Crystal, System, Functional, Mean length of its Mo–Mo bonds with the surface prior to the kick [Å], Fluorine–molybdenum bond length to the surface before the kick [Å], "d(Mo-F) within the group, prior to the kick [Å]", net Bader (AIM) charge on the group in the pre-recoil state [e], Bader partial charge on the recoil molybdenum atom before it is kicked [e], Mean Bader charge on the bonded Mo neighbors before the kick [e]
"initially bare Mo(100), then modified (added F: 2.5 per nm²)", "recoil ejection of MoF from the surface, kick along the outward normal to the group MoF as a whole with ligands that it shared with its neighbours, which has 9 Mo-Mo and 1 F-Mo bonds to the surface and whose Mo lies 1.67 Å below the highest atom, 0.79 nm² cell at 0 K", DFT-r2SCAN, 2.94, 2.15, 2.13, -0.43, 0.26, 0.06